Task: estimate the r2SCAN meta-GGA result for orthorhombic Ca₄Zn₃CdSi₄ (No. 44).
Answer: mass density 3.705 g cm⁻³, average nearest-neighbor distance 2.681 Å, unit-cell parameter a 4.258 Å, unit-cell edge length b 16.53 Å, length of lattice vector c 7.402 Å and average nearest-neighbor distance around Zn (CN = 3) 2.442 Å

Q: What does DFT (PBEsol) give for Hg4SnPb3S4 (P3m1)?
A: The mass density is 8.834 g cm⁻³, the average nearest-neighbor distance is 2.780 Å, the unit-cell parameter a is 8.296 Å, the length of lattice vector c is 5.270 Å, the average nearest-neighbor distance around Sn (CN = 6) is 2.870 Å and the average nearest-neighbor distance around Pb (CN = 6) is 3.006 Å.

Q: What does r2SCAN meta-GGA give for trigonal ZrMoCN (No. 157)?
A: The mass density is 7.285 g cm⁻³, the average nearest-neighbor distance is 2.092 Å, the unit-cell parameter a is 5.323 Å, the length of lattice vector c is 5.941 Å and the average distance from the Zr site to its first coordination shell is 2.273 Å.

Task: estimate the r2SCAN meta-GGA result for cubic VRuAgZn (No. 216).
Answer: mass density 9.351 g cm⁻³, average nearest-neighbor distance 2.657 Å, unit-cell parameter a 6.136 Å and average nearest-neighbor distance at the 8-coordinate Ag site 2.657 Å